Simulation summary

crystal	space group	case	method	energy of formation for net charge 0 with the electron chemical potential at the VBM [eV]
β-GaS	P63/mmc	Se on S's site, in the growth that favours it most	r2SCAN+rVV10 with HSE06 band edges	0.04